DFT results

compound, system, functional, remark, intrinsic-atomic-orbital (IAO) charge of Ga (ground state) [e]
SiO2/GaN (polar faces), Ga atom (bonded to 3 N at 1.91 to 1.93 Å and 1 Cl at 2.46 Å; bonded to the added Cl; 0.8 Å into the GaN from the interface at the Ga face (0001) of GaN) at a Ga dangling bond (backed by three N) with added Cl (charge 0; 0.1 Å into the amorphous SiO2 from the interface at the Ga face (0001) of GaN) in a stack, hybrid DFT (HSE06), one small model of the interface, 0.89
SiO2/Al0.25Ga0.75N (polar faces), Ga atom (bonded to 3 N at 1.93 to 2.00 Å and 1 O at 2.10 Å; 0.0 Å from the defect's centre; 0.7 Å into the Al0.25Ga0.75N from the interface at the metal face (0001) of Al0.25Ga0.75N) at a Ga dangling bond (backed by three N) (charge +1; 0.7 Å into the Al0.25Ga0.75N from the interface at the metal face (0001) of Al0.25Ga0.75N) in a stack, hybrid DFT (HSE06), one small model of the interface, 0.98
Si3N4/GaN (polar faces), Ga atom (bonded to 3 N at 1.98 to 2.06 Å and 1 Ga at 2.61 Å; 1.8 Å from the defect's centre; 6.1 Å into the GaN from the interface at the Ga face (0001) of GaN) at an N vacancy (charge -1; 6.0 Å into the GaN from the interface at the N face (000-1) of GaN) in a stack, hybrid DFT (HSE06), one small model of the interface, 0.55
pseudomorphic Al0.25Ga0.75N on GaN(0001), Ga atom (bonded to 4 N at 1.94 to 1.96 Å; 3.4 Å from the defect's centre; 1.6 Å into the GaN from the interface at the N face (000-1) of GaN) at interstitial H (charge +1; 2.8 Å into the GaN from the interface at the N face (000-1) of GaN) in a stack, hybrid DFT (HSE06), one small model of the interface; the alloy is an ordered stand-in, 0.86